DFT results

Ba₂MgBi₂ (space group Ibam, #72) by r2SCAN + spin-orbit coupling (remark: The undoped crystal's own electrons and holes change the coefficient by 10 μV/K or more up to 10¹⁸ per cm³ at 600 K and up to 10¹⁹ at 900 K, and the second set's often at heavier doping and lower temperature too. Those values hang on the gap, and on giving electrons and holes the same relaxation time. r2SCAN usually makes a gap too narrow. HSE06 gives these bands a gap of 0.51 eV) -> carrier concentration n = p in the undoped material at 300 K 4.2e+15 cm⁻³, carrier concentration n = p in the undoped material at 600 K 8.7e+17 cm⁻³, carrier concentration n = p in the undoped material at 900 K 7.7e+18 cm⁻³
BaAg2GeSe2S2 (space group C2) by HSE06 + spin-orbit coupling -> carrier concentration n = p in the undoped material at 600 K 7.3e+13 cm⁻³, carrier concentration n = p in the undoped material at 900 K 1e+16 cm⁻³
ZnGa₂TeSe₃ (space group P1, #1) by r2SCAN + spin-orbit coupling -> carrier concentration n = p in the undoped material at 900 K 1.2e+15 cm⁻³
LiYCu₂P₂ (space group P3̄m1, #164) by r2SCAN + spin-orbit coupling (remark: The undoped crystal's own electrons and holes change the coefficient by 10 μV/K or more up to 10²⁰ per cm³ at 300 K, up to 10²¹ at 600 K and up to 10²¹ at 900 K, and the second set's often at heavier doping and lower temperature too. Those values, of which some even have their sign reversed, hang on the overlap, and on giving electrons and holes the same relaxation time. r2SCAN can close a real gap. HSE06 gives these bands no gap) -> carrier concentration n = p in the undoped material at 300 K 2.8e+20 cm⁻³, carrier concentration n = p in the undoped material at 600 K 3e+20 cm⁻³, carrier concentration n = p in the undoped material at 900 K 3.4e+20 cm⁻³
La3SbN2 (space group Pmmn) by HSE06 + spin-orbit coupling -> carrier concentration n = p in the undoped material at 300 K 7.1e+16 cm⁻³, carrier concentration n = p in the undoped material at 600 K 2.1e+18 cm⁻³, carrier concentration n = p in the undoped material at 900 K 8.5e+18 cm⁻³
hexagonal trisodium bismuthide (space group P6₃/mmc, #194) by HSE06 + spin-orbit coupling -> carrier concentration n = p in the undoped material at 300 K 1.6e+18 cm⁻³, carrier concentration n = p in the undoped material at 600 K 5.9e+18 cm⁻³, carrier concentration n = p in the undoped material at 900 K 1.4e+19 cm⁻³
Ta₂NiSe₇ (space group C2/m, #12) by HSE06 + spin-orbit coupling -> carrier concentration n = p in the undoped material at 300 K 2e+20 cm⁻³, carrier concentration n = p in the undoped material at 600 K 2.2e+20 cm⁻³, carrier concentration n = p in the undoped material at 900 K 2.7e+20 cm⁻³
ordered In₀.₂Al₀.₈Sb (space group Imm2, #44) by HSE06 + spin-orbit coupling -> carrier concentration n = p in the undoped material at 900 K 1.1e+16 cm⁻³